First-principles data

DFT (r2SCAN) run on amorphous In-Zn-O with In:Zn = 1:5, Zn atom (bonded to 4 O; 2.51 Å from the defect) at interstitial H (charge -1; as a hydroxyl; nearest metals Zn at 2.5 Å, Zn at 2.5 Å, Zn at 2.6 Å, Zn at 2.7 Å and In at 2.9 Å) (remark: not checked against measurements; a learned potential made the glass; it may ionize in a larger cell; metals trap two of the electrons, and in HSE06 such forms are almost never as stable as charge +1; includes a lasting rearrangement of the glass; without the cell's charged background, about 0.2 eV higher per unit of positive charge; with the core hole its sign may differ) finished: initial-state Zn 1s core-level binding energy shift relative to the Zn average in the defect-free film = 0.34 eV, change in the atom's initial-state Zn 1s binding energy on introducing the defect = 0.37 eV